Within HSE06 at r2SCAN's lattice, the (Al_{Hf}–H_{i}) defect complex in hafnium oxide [Pca2_1, #29] (charge state -2, C1 symmetry) is found to have a bond length H-Hf (the shortest at the defect, 96-site cell, one k-point) of 1.988 Å.